Calculated properties

Formula & Symmetry & System & Method & Result \\
\hline
Heusler MnNi2Sb & Fm-3m & - & PBE & density of states within about 0.2 eV of the Fermi level 0.580 states/eV per atom; mean Fermi velocity 4.340 10⁵ m/s; spin polarisation near the Fermi level -10.49 %; largest spin moment on one atom 3.585 μB; Drude plasma energy (mean over directions) 5.080 eV; resistivity times mean free path, ρλ (mean over directions) 10.16 10⁻¹⁶ Ω m² \\
GeRuSe4 & Cmmm & at 0.5 GPa & PBE & density of states within about 0.2 eV of the Fermi level 0.824 states/eV per atom \\
hexagonal NiPdSi & P-62m, no. 189 & - & r2SCAN & density of states within about 0.2 eV of the Fermi level 0.233 states/eV per atom \\
monoclinic AlGa$_{2}$Sb$_{3}$ & C2/m, no. 12 & +2% isotropic strain within the (001) plane & r2SCAN+D4 & density of states within about 0.2 eV of the Fermi level 0.337 states/eV per atom \\
hexagonal Ni$_{6}$Si$_{2}$Ge & P-6, no. 174 & P = 20 GPa & r2SCAN & density of states within about 0.2 eV of the Fermi level 0.365 states/eV per atom \\
tetragonal NiTiSi$_{2}$ & P4/mmm, no. 123 & +3% isotropic strain within the (001) plane & r2SCAN & density of states within about 0.2 eV of the Fermi level 0.435 states/eV per atom; energy relative to the unstrained cell 18.68 meV/atom; mean in-plane stress, positive in tension 7.668 GPa \\
tetragonal Na$_{2}$Ag$_{2}$PF & P4mm, no. 99 & P = 10 GPa & r2SCAN & density of states within about 0.2 eV of the Fermi level 0.228 states/eV per atom \\
fluorite-type CoSi2 & Fm-3m & at 6 GPa & r2SCAN & density of states within about 0.2 eV of the Fermi level 0.310 states/eV per atom; mean Fermi velocity 8.075 10⁵ m/s \\